{"formula": "Bi2Si3O9", "sg": "P63/m", "xc": "r2SCAN's harmonic phonons", "ΔE_g(ZPR) at fixed lattice constants with r²SCAN phonons [meV]": -483, "electron–phonon band gap shift at 300 K from r2SCAN phonons, excluding thermal expansion [meV]": -633}